Computed values

According to r²SCAN-D4/SMD//B3LYP-D4, HCl-mediated Al–N bond scission in the AlN model cluster Al(OH)F(H2O)-NHAl(OH)2(H2O) in water (3 further explicit waters, etchant at 1 mol/L, its parts already together, a path on which the metal first binds the new group) (remark: this method missed its lab check; includes the metal's uptake of water; the metal may hold too few waters; forms with a further bridge, which can be much lower, were left out) has a G_rel of the reactant complex (RC) at 25 °C, with the infinitely separated reactants set to zero of -61.5 kJ/mol, a Gibbs free energy of the first transition state (Al-Cl bond formation) relative to the separated reactants at 25 °C of -9.8 kJ/mol, a relative free energy of the pre-cleavage intermediate carrying a new non-aqua ligand on the metal (25 °C, sum of isolated reactants set to zero) of -35.1 kJ/mol, a free energy of the second transition state (Al–N bond breaking and hydrogen transfer) with respect to the isolated reactants at 25 °C of 22.7 kJ/mol and a Gibbs energy ΔG of the post-reactive complex relative to the reactants at infinite separation (25 °C) of -83.4 kJ/mol.

At the PBE0-D3(BJ)/SMD//B3LYP-D4 level, NH4⁺-assisted Si–N cleavage by aqueous HF2⁻ in the Si(CH3)(OH)2-NHSiH3 model of SiCN (3 further explicit waters, etchant at 1 mol/L, its parts already together, associative path) (remark: this method missed its lab check) shows a G_rel of the reactant complex (RC) at 25 °C, with the infinitely separated reactants set to zero of 22.6 kJ/mol, a Gibbs free energy of the first transition state (Si-F bond formation) relative to the separated reactants at 25 °C of 61.0 kJ/mol, a ΔG of the first intermediate (adduct) vs. separated reactants at 25 °C of 54.0 kJ/mol, a G(TS2) − G(separated reactants) for H transfer at 25 °C of 56.7 kJ/mol, a second-intermediate free energy referenced to the free reactants (adduct, 25 °C) of 16.6 kJ/mol and a Gibbs energy ΔG of the post-reactive complex relative to the reactants at infinite separation (25 °C) of -30.5 kJ/mol.

According to r²SCAN-D4/SMD//B3LYP-D4, the aqueous-phase H2O2/HF oxidation of the Si–Si bond in a SiH2(OH)-SiH3 cluster representing silicon (3 further explicit waters, etchant at 1 mol/L, its parts already together, multistep oxidation) (remark: this method missed its lab check) has a G_rel of the reactant complex (RC) at 25 °C, with the infinitely separated reactants set to zero of 12.0 kJ/mol, a ΔG‡(TS1) relative to separated reactants (Si–O formation + 5 H transfers, 25 °C) of 53.4 kJ/mol, a Gibbs energy of the addition intermediate at 25 °C measured from the isolated reactants of 40.3 kJ/mol, a Gibbs free energy of TS2 (Si–O bond formation, Si–Si and O–O bond cleavage, 2 H transfers) relative to the separated reactants at 25 °C of 50.9 kJ/mol and a Gibbs energy ΔG of the post-reactive complex relative to the reactants at infinite separation (25 °C) of -513.5 kJ/mol.

At the r²SCAN-D4/SMD//B3LYP-D4 level, the aqueous-phase reaction of HF plus H3O⁺ with the titanium silicate model cluster Ti(OSiH3)2(OH)–OSiH3 that breaks the Ti–O bond (3 further explicit waters, etchant at 1 mol/L, its parts already together, a path on which the metal first binds the new group) (remark: this method missed its lab check; includes the metal's uptake of water; the metal may hold too few waters; forms with a further bridge, which can be much lower, were left out) shows a G_rel of the reactant complex (RC) at 25 °C, with the infinitely separated reactants set to zero of -4.2 kJ/mol, an activation free energy ΔG‡ from the isolated reactants to TS1 at 25 °C (H transfer with formation of the Ti-F bond) of 13.6 kJ/mol, a Gibbs free energy at 25 °C of intermediate Int1 (after the metal binds a new ligand other than water, before bond cleavage) referenced to the infinitely separated reactants of -18.8 kJ/mol, a ΔG(separated reactants → Int2) at 25 °C, with the bond still intact and a new ligand other than water on the metal of -23.5 kJ/mol, a free energy at 25 °C of the third activated complex (cleavage of the Ti-O bond) with the separated reactants taken as zero of 7.9 kJ/mol and a Gibbs energy ΔG of the post-reactive complex relative to the reactants at infinite separation (25 °C) of -24.3 kJ/mol.

At the r²SCAN-D4/SMD//B3LYP-D4 level, the combined attack of H3PO4 and H3O⁺ on a SiF3-OSi(OH)3 cluster representing SiO2 with Si–O bond rupture in aqueous medium (3 further explicit waters, etchant at 1 mol/L, its parts already together, associative path) (remark: this method missed its lab check) shows a G_rel of the reactant complex (RC) at 25 °C, with the infinitely separated reactants set to zero of 25.2 kJ/mol, a ΔG of the first intermediate (adduct) vs. separated reactants at 25 °C of 22.9 kJ/mol, a relative free energy of TS2 at 25 °C (Si-O bond formation, separated reactants taken as zero) of 43.5 kJ/mol, a Gibbs energy of the third reaction intermediate (adduct) minus the summed Gibbs energies of the individual reactants at 25 °C of 50.5 kJ/mol and a ΔG(isolated reactants → Si–O cleavage TS4) at 25 °C of 55.6 kJ/mol.

At the LC-ωPBE-D3(BJ)/SMD//B3LYP-D4 level, the aqueous H2O2 etch step on an oxidized Mo nitride surface (cluster MoO2(OH)-NHMoO2OH, Mo-N bond broken, O-O bond kept) (3 further explicit waters, etchant at 1 mol/L, a path on which the metal first binds the new group) (remark: this method missed its lab check; includes the metal's uptake of water; the metal may hold too few waters; forms with a further bridge, which can be much lower, were left out) shows a G_rel of the reactant complex (RC) at 25 °C, with the infinitely separated reactants set to zero of -6.3 kJ/mol, a Gibbs free energy of the first transition state (Mo-O bond formation) relative to the separated reactants at 25 °C of -5.2 kJ/mol, a Gibbs free energy at 25 °C of intermediate Int1 (after the metal binds a new ligand other than water, before bond cleavage) referenced to the infinitely separated reactants of -16.3 kJ/mol, a G(TS2) − G(separated reactants) for H transfer at 25 °C of -2.2 kJ/mol, a ΔG(separated reactants → Int2) at 25 °C, with the bond still intact and a new ligand other than water on the metal of -15.3 kJ/mol and a free energy at 25 °C of the third activated complex (cleavage of the Mo-N bond) with the separated reactants taken as zero of 3.5 kJ/mol.

According to PBE0-D3(BJ)/SMD//B3LYP-D4, Si-N bond breaking by H2O, with assistance from NH3, in the water-solvated Si(CH2SiH3)(OH)2-NHSiH3 cluster model of SiCN (3 further explicit waters, etchant at 1 mol/L, associative path) (remark: this method missed its lab check) has a G_rel of the reactant complex (RC) at 25 °C, with the infinitely separated reactants set to zero of 11.6 kJ/mol, an activation free energy ΔG‡ from the isolated reactants to TS1 at 25 °C (H transfer with formation of the Si-O bond) of 63.6 kJ/mol, a ΔG of the first intermediate (adduct) vs. separated reactants at 25 °C of 58.8 kJ/mol, a G(TS2) − G(separated reactants) for H transfer at 25 °C of 67.8 kJ/mol, a second-intermediate free energy referenced to the free reactants (adduct, 25 °C) of 38.4 kJ/mol and a Gibbs energy ΔG of the post-reactive complex relative to the reactants at infinite separation (25 °C) of -22.0 kJ/mol.

According to ωB97M-V/SMD//B3LYP-D4, the aqueous cleavage of the Si-As bond of SiH2(OH)-AsH2 (a cluster model of arsenic-doped silicon) by HF2⁻ with NH4⁺ (3 further explicit waters, etchant at 1 mol/L, its parts already together, associative path) (remark: this method missed its lab check) has a G_rel of the reactant complex (RC) at 25 °C, with the infinitely separated reactants set to zero of 27.4 kJ/mol, an activation free energy ΔG‡ from the isolated reactants to TS1 at 25 °C (H transfer with formation of the Si-F bond) of 51.5 kJ/mol, a Gibbs energy of the addition intermediate at 25 °C measured from the isolated reactants of 39.3 kJ/mol and a Gibbs energy ΔG of the post-reactive complex relative to the reactants at infinite separation (25 °C) of -77.6 kJ/mol.

At the ωB97M-V/SMD//B3LYP-D4 level, the aqueous cleavage of the Si-O bond of SiF3-OSi(OH)3 (a cluster model of SiO2) by F⁻ (2 further explicit waters, etchant at 1 mol/L, associative path) (remark: this method missed its lab check) shows a G_rel of the reactant complex (RC) at 25 °C, with the infinitely separated reactants set to zero of -2.0 kJ/mol, a ΔG of the first intermediate (adduct) vs. separated reactants at 25 °C of -53.1 kJ/mol, a relative free energy of TS2 at 25 °C (Si-O bond formation, separated reactants taken as zero) of -32.6 kJ/mol, a second-intermediate free energy referenced to the free reactants (adduct, 25 °C) of -44.7 kJ/mol, a Gibbs energy ΔG of transition state 3 (involving 2 hydrogen transfers) at 25 °C referenced to the reactants at infinite separation of -6.8 kJ/mol and a Gibbs energy of the third reaction intermediate (adduct) minus the summed Gibbs energies of the individual reactants at 25 °C of -23.5 kJ/mol.

At the PBE0-D3(BJ)/SMD//B3LYP-D4 level, the aqueous cleavage of the Sn-O bond of Sn(OH)3-OGa(OH)2(H2O) (a cluster model of an oxide of In, Ga, Zn or Sn, such as IGZO or ITO) by oxalic acid (3 further explicit waters, etchant at 1 mol/L, a path on which the metal first binds the new group) (remark: this method missed its lab check; includes the metal's uptake of water; the metal may hold too few waters; forms with a further bridge, which can be much lower, were left out) shows a G_rel of the reactant complex (RC) at 25 °C, with the infinitely separated reactants set to zero of -71.6 kJ/mol, a Gibbs free energy of the first transition state (Sn-O bond formation) relative to the separated reactants at 25 °C of -48.6 kJ/mol and a relative free energy of TS2 at 25 °C (Sn-O bond formation, separated reactants taken as zero) of -53.4 kJ/mol.

At the PBE0-D3(BJ)/SMD//B3LYP-D4 level, the Ge-Ge bond-breaking attack of HF2⁻(aq) on the GeH2(GeH3)-GeH3 cluster model of germanium (1 further explicit water, etchant at 1 mol/L, direct path with no adduct) (remark: this method missed its lab check; with so few waters the separated reactants lie too high, so the etchant seems too reactive) shows a G_rel of the reactant complex (RC) at 25 °C, with the infinitely separated reactants set to zero of 32.0 kJ/mol, a Gibbs energy of the transition state relative to the separated reactants (2 Ge-F bonds form, Ge-Ge breaks and H transfer, 25 °C) of 151.4 kJ/mol and a Gibbs energy ΔG of the post-reactive complex relative to the reactants at infinite separation (25 °C) of 58.4 kJ/mol.

According to PBE0-D3(BJ)/SMD//B3LYP-D4, the aqueous oxidation of the Ge-Si bond of GeH2(OH)-SiH3 (a cluster model of SiGe) by peracetic acid with HF (3 further explicit waters, etchant at 1 mol/L, its parts already together, multistep oxidation) (remark: this method missed its lab check) has a G_rel of the reactant complex (RC) at 25 °C, with the infinitely separated reactants set to zero of 11.8 kJ/mol, a Gibbs free energy of the first transition state (Si-O bond formation) relative to the separated reactants at 25 °C of 86.3 kJ/mol, a free energy ΔG_int at 25 °C of the reaction intermediate prior to bond scission relative to the free reactants of 56.6 kJ/mol, a Gibbs energy of the second transition state relative to the separated reactants (Ge-O forms, Ge-Si breaks, O-O breaks and 3 H transfers, 25 °C) of 70.1 kJ/mol and a Gibbs energy ΔG of the post-reactive complex relative to the reactants at infinite separation (25 °C) of -422.6 kJ/mol.

According to ωB97M-V/SMD//B3LYP-D4, the aqueous oxidation of the Si-Si bond of SiH2(NH2)-SiH3 (a cluster model of silicon-rich nitride) by HO2⁻ (3 further explicit waters, etchant at 1 mol/L, multistep oxidation) (remark: this method missed its lab check) has a G_rel of the reactant complex (RC) at 25 °C, with the infinitely separated reactants set to zero of 15.7 kJ/mol, a Gibbs free energy of the first transition state (Si-O bond formation) relative to the separated reactants at 25 °C of 30.0 kJ/mol, a G_rel of the first intermediate (uncleaved bond) at 25 °C, referenced to the free reactants of 19.4 kJ/mol, a relative Gibbs free energy of transition state 2 vs. separated reactants, Si–O bond forming and Si–O bond breaking, at 25 °C of 39.0 kJ/mol, a second-intermediate free energy referenced to the free reactants (adduct, 25 °C) of 6.9 kJ/mol and a Gibbs energy of the third transition state relative to the separated reactants (Si-O forms, Si-Si breaks and O-O breaks, 25 °C) of 36.4 kJ/mol.

At the ωB97M-V/SMD//B3LYP-D4 level, the combined attack of HF and H3O⁺ on a ScCl2(H2O)-OSc(OH)2(H2O) cluster representing Sc2O3 with Sc–O bond rupture in aqueous medium (3 further explicit waters, etchant at 1 mol/L, its parts already together, a path on which the metal first binds the new group) (remark: this method missed its lab check; includes the metal's uptake of water; the metal may hold too few waters; forms with a further bridge, which can be much lower, were left out) shows a G_rel of the reactant complex (RC) at 25 °C, with the infinitely separated reactants set to zero of -181.4 kJ/mol, a Gibbs free energy of the first transition state (Sc-F bond formation) relative to the separated reactants at 25 °C of -155.3 kJ/mol, a relative free energy of the pre-cleavage intermediate carrying a new non-aqua ligand on the metal (25 °C, sum of isolated reactants set to zero) of -207.5 kJ/mol, a free energy of the second transition state (Sc–O bond breaking) relative to the isolated reactants at 25 °C of -163.1 kJ/mol and a Gibbs energy ΔG of the post-reactive complex relative to the reactants at infinite separation (25 °C) of -198.0 kJ/mol.

At the PBE0-D3(BJ)/SMD//B3LYP-D4 level, the reaction of the OH⁻ anion with In(OH)2(H2O)–AsH2 (model compound for InAs) that cleaves the In–As linkage in water (no further explicit waters, etchant at 1 mol/L, hydrolysis) (remark: this method missed its lab check; includes the metal's uptake of water; the metal may hold too few waters; with so few waters the separated reactants lie too high, so the etchant seems too reactive) shows a G_rel of the reactant complex (RC) at 25 °C, with the infinitely separated reactants set to zero of -77.3 kJ/mol, a G(TS1) − G(separated reactants) for In-O formation and In-As cleavage at 25 °C of 28.0 kJ/mol, a Gibbs energy of the intermediate relative to the separated reactants, with the bond broken and no new group other than water on the metal, 25 °C of 25.4 kJ/mol, a G(TS2) − G(separated reactants) for H transfer at 25 °C of 24.3 kJ/mol and a Gibbs energy ΔG of the post-reactive complex relative to the reactants at infinite separation (25 °C) of -22.0 kJ/mol.

According to LC-ωPBE-D3(BJ)/SMD//B3LYP-D4, the aqueous cleavage of the Si-O bond of Si(CH2NH2)(OH)2-OSiH3 (a cluster model of a low-k film or a silane's monolayer) by H3PO4 (3 further explicit waters, etchant at 1 mol/L, associative path) (remark: this method missed its lab check) has a G_rel of the reactant complex (RC) at 25 °C, with the infinitely separated reactants set to zero of -40.1 kJ/mol, a Gibbs free energy of the first transition state (Si-O bond formation) relative to the separated reactants at 25 °C of -12.5 kJ/mol, a Gibbs energy of the addition intermediate at 25 °C measured from the isolated reactants of -22.8 kJ/mol, a free energy of the second transition state (Si–O bond breaking and hydrogen transfer) with respect to the isolated reactants at 25 °C of 3.4 kJ/mol and a Gibbs energy ΔG of the post-reactive complex relative to the reactants at infinite separation (25 °C) of -35.9 kJ/mol.

According to LC-ωPBE-D3(BJ)/SMD//B3LYP-D4, aqueous H3PO4 etching of the Si–O bond of Si(OH)3-OC2H5 (cluster model of deposited SiO2) (3 further explicit waters, etchant at 1 mol/L, associative path) (remark: this method missed its lab check) has a G_rel of the reactant complex (RC) at 25 °C, with the infinitely separated reactants set to zero of 9.0 kJ/mol, an activation free energy ΔG‡ from the isolated reactants to TS1 at 25 °C (H transfer with formation of the Si-O bond) of 59.3 kJ/mol, a Gibbs energy of the addition intermediate at 25 °C measured from the isolated reactants of 52.2 kJ/mol, a free energy of the second transition state (Si–O bond breaking) relative to the isolated reactants at 25 °C of 58.9 kJ/mol and a Gibbs energy ΔG of the post-reactive complex relative to the reactants at infinite separation (25 °C) of 10.7 kJ/mol.

At the r²SCAN-D4/SMD//B3LYP-D4 level, the aqueous oxidation of the Si-Ge bond of SiH(OH)2-GeH3 (a cluster model of SiGe) by H2O2 with F⁻ (3 further explicit waters, etchant at 1 mol/L, its parts already together, multistep oxidation) (remark: this method missed its lab check) shows a G_rel of the reactant complex (RC) at 25 °C, with the infinitely separated reactants set to zero of 0.0 kJ/mol, a Gibbs free energy of the first transition state (Si-F bond formation) relative to the separated reactants at 25 °C of 32.3 kJ/mol, a ΔG of the first intermediate (adduct) vs. separated reactants at 25 °C of 21.7 kJ/mol, a G(INT2) − G(separated reactants) at 25 °C (bond broken, new group on the center) of -12.2 kJ/mol, a Gibbs energy of the third transition state relative to the separated reactants (Ge-O forms, O-O breaks and 2 H transfers, 25 °C) of 9.5 kJ/mol and a Gibbs energy ΔG of the post-reactive complex relative to the reactants at infinite separation (25 °C) of -463.4 kJ/mol.

According to r²SCAN-D4/SMD//B3LYP-D4, the Si(NH2)2(OH)-NHSiH3 + H3PO4 reaction in water (Si–N bond breaking, silicon nitride cluster model) (2 further explicit waters, etchant at 1 mol/L, associative path) (remark: this method missed its lab check) has a G_rel of the reactant complex (RC) at 25 °C, with the infinitely separated reactants set to zero of -31.4 kJ/mol, an activation free energy ΔG‡ from the isolated reactants to TS1 at 25 °C (H transfer with formation of the Si-O bond) of -0.7 kJ/mol, a ΔG of the first intermediate (adduct) vs. separated reactants at 25 °C of -71.0 kJ/mol, a relative free energy of TS2 at 25 °C (Si-O bond formation, separated reactants taken as zero) of -29.9 kJ/mol, a second-intermediate free energy referenced to the free reactants (adduct, 25 °C) of -45.1 kJ/mol and a Gibbs energy ΔG of transition state 3 (involving 2 hydrogen transfers) at 25 °C referenced to the reactants at infinite separation of -35.2 kJ/mol.

According to ωB97M-V/SMD//B3LYP-D4, the scission of the B–O bond in the borosilicate glass model cluster B(OH)F-OSi(OH)3 by aqueous H2F3⁻ (3 further explicit waters, etchant at 1 mol/L, associative path) (remark: this method missed its lab check) has a G_rel of the reactant complex (RC) at 25 °C, with the infinitely separated reactants set to zero of 11.9 kJ/mol, a ΔG‡(TS1) relative to separated reactants (B–F formation + 2 H transfers, 25 °C) of 24.9 kJ/mol, a Gibbs energy of the addition intermediate at 25 °C measured from the isolated reactants of -24.2 kJ/mol and a Gibbs energy ΔG of the post-reactive complex relative to the reactants at infinite separation (25 °C) of -20.3 kJ/mol.

At the LC-ωPBE-D3(BJ)/SMD//B3LYP-D4 level, the aqueous cleavage of the Ti-N bond of Ti(OH)3-NHTi(OH)3 (a cluster model of the oxidised surface of a nitride of Ti) by acetic acid (3 further explicit waters, etchant at 1 mol/L, a path on which the metal first binds the new group) (remark: this method missed its lab check; includes the metal's uptake of water; the metal may hold too few waters; forms with a further bridge, which can be much lower, were left out) shows a G_rel of the reactant complex (RC) at 25 °C, with the infinitely separated reactants set to zero of -37.7 kJ/mol, a Gibbs free energy of the first transition state (Ti-O bond formation) relative to the separated reactants at 25 °C of -13.6 kJ/mol, a relative free energy of the pre-cleavage intermediate carrying a new non-aqua ligand on the metal (25 °C, sum of isolated reactants set to zero) of -44.1 kJ/mol and a Gibbs energy ΔG of the post-reactive complex relative to the reactants at infinite separation (25 °C) of -92.3 kJ/mol.

According to ωB97M-V/SMD//B3LYP-D4, the aqueous cleavage of the Si-O bond of Si-OH at a corner of the cage Si4O6, whose other corners bear H (a cluster model of SiO2) by OH⁻ (3 further explicit waters, etchant at 1 mol/L, associative path) (remark: this method missed its lab check) has a G_rel of the reactant complex (RC) at 25 °C, with the infinitely separated reactants set to zero of -35.5 kJ/mol, a ΔG‡(TS1) relative to separated reactants (Si–O formation + 2 H transfers, 25 °C) of 28.6 kJ/mol, a ΔG of the first intermediate (adduct) vs. separated reactants at 25 °C of -28.4 kJ/mol, a relative free energy ΔG of transition state 2 (Si–O bond making accompanied by 2 H transfers) at 25 °C with the separated reactants taken as zero of 23.7 kJ/mol, a second-intermediate free energy referenced to the free reactants (adduct, 25 °C) of -11.6 kJ/mol and a free energy at 25 °C of the third activated complex (cleavage of the Si-O bond) with the separated reactants taken as zero of -10.1 kJ/mol.

At the LC-ωPBE-D3(BJ)/SMD//B3LYP-D4 level, the aqueous cleavage of the Ge-Si bond of Ge(OH)-Si at a corner of a ten-atom cage cut from silicon and capped with H, as on a (111) face, with Si elsewhere (a cluster model of SiGe) by F⁻ (3 further explicit waters, etchant at 1 mol/L, direct path with no adduct) (remark: this method missed its lab check) shows a G_rel of the reactant complex (RC) at 25 °C, with the infinitely separated reactants set to zero of 27.8 kJ/mol, a free-energy barrier from the separated reactants for Ge–F bond formation and Ge–Si bond cleavage with hydrogen transfer at 25 °C of 167.5 kJ/mol and a Gibbs energy ΔG of the post-reactive complex relative to the reactants at infinite separation (25 °C) of 50.0 kJ/mol.

At the LC-ωPBE-D3(BJ)/SMD//B3LYP-D4 level, the aqueous cleavage of the In-O bond of InF2(H2O)-OIn(OH)2(H2O) (a cluster model of In2O3) by H2O2 (keeping its O-O bond) (3 further explicit waters, etchant at 1 mol/L, a path on which the metal first binds the new group) (remark: this method missed its lab check; includes the metal's uptake of water; the metal may hold too few waters; forms with a further bridge, which can be much lower, were left out) shows a G_rel of the reactant complex (RC) at 25 °C, with the infinitely separated reactants set to zero of -59.3 kJ/mol, a Gibbs free energy of the first transition state (In-O bond formation) relative to the separated reactants at 25 °C of -33.9 kJ/mol, a Gibbs free energy at 25 °C of intermediate Int1 (after the metal binds a new ligand other than water, before bond cleavage) referenced to the infinitely separated reactants of -55.4 kJ/mol, a ΔG(separated reactants → Int2) at 25 °C, with the bond still intact and a new ligand other than water on the metal of -53.7 kJ/mol and a Gibbs energy ΔG of the post-reactive complex relative to the reactants at infinite separation (25 °C) of -33.6 kJ/mol.